{"formula": "Ca adatom on free-standing 1L 1H-MoSe₂ with a MoSe6 nanopore (one Mo and all six Se bonded to it absent)", "xc": "r²SCAN+rVV10", "remark": "not checked against measurements; the empty opening is metastable; assumes that the spin changes freely; leaving the opening costs more", "cross-layer diffusion barrier starting at the landing site [eV]": 0.31}
{"formula": "single Se atom on a pristine freestanding 1H-WS₂ monolayer", "xc": "r²SCAN+rVV10", "remark": "r2SCAN+rVV10 missed the one such barrier measured; bonds of the sheet break open; new bonds form within the sheet; the atom probably desorbs more easily than it passes", "barrier height for translocation through the sheet starting from where it lands [eV]": 7.57}